DFT results

r2SCAN gives Sc3Pd2Ni [P4/mmm, tetragonal] a resistivity times mean free path, ρλ (along c) of 9.003 10⁻¹⁶ Ω m².
PBEsol predicts that InGeSbTe3 [P3m1, trigonal] (lattice fixed to that of InGeGaTe3) has a resistivity times mean free path, ρλ (along c) of 87.69 10⁻¹⁶ Ω m².
r2SCAN gives CaAgYZn [P4mm, tetragonal] a resistivity times mean free path, ρλ (along c) of 20.85 10⁻¹⁶ Ω m².
PBEsol gives MgLuNi2P2 [P-3m1] a resistivity times mean free path, ρλ (along c) of 42.97 10⁻¹⁶ Ω m².
r2SCAN gives La2InCuSi2 [P-6m2, hexagonal] (remark: doubtful: two programs disagree under PBEsol) a resistivity times mean free path, ρλ (along c) of 112.1 10⁻¹⁶ Ω m².
r2SCAN gives LaCuSn3 [I4mm] a resistivity times mean free path, ρλ (along c) of 42.96 10⁻¹⁶ Ω m².
r2SCAN predicts that BaNi2As2 [P-3m1, trigonal] has a resistivity times mean free path, ρλ (along c) of 19.29 10⁻¹⁶ Ω m².
PBEsol gives Ti2C (dititanium carbide) [P4_2/mnm, tetragonal] a resistivity times mean free path, ρλ (along c) of 9.189 10⁻¹⁶ Ω m².
r2SCAN predicts that Mg2NbAg3 [P4/mmm, tetragonal] (lattice fixed to that of Mg2NbPd3) has a resistivity times mean free path, ρλ (along c) of 26.19 10⁻¹⁶ Ω m².
r2SCAN predicts that MgVGe [P4/nmm, tetragonal] has a resistivity times mean free path, ρλ (along c) of 85.22 10⁻¹⁶ Ω m².
r2SCAN predicts that CaMg2Au2 [I4/mmm] has a resistivity times mean free path, ρλ (along c) of 12.14 10⁻¹⁶ Ω m².
r2SCAN predicts that NbTa2W3 [P-3m1] has a resistivity times mean free path, ρλ (along c) of 7.032 10⁻¹⁶ Ω m².
PBEsol gives Mg3AuZn2 [P4/mmm, tetragonal] a resistivity times mean free path, ρλ (along c) of 10.04 10⁻¹⁶ Ω m².
r2SCAN predicts that Sc3Ru2Cu [P4/mmm, tetragonal] has a resistivity times mean free path, ρλ (along c) of 11.75 10⁻¹⁶ Ω m².
r2SCAN gives InCu3 [P-6m2, hexagonal] a resistivity times mean free path, ρλ (along c) of 9.008 10⁻¹⁶ Ω m².
PBEsol predicts that Pd3S2 [R32, rhombohedral] has a resistivity times mean free path, ρλ (along c) of 22.16 10⁻¹⁶ Ω m².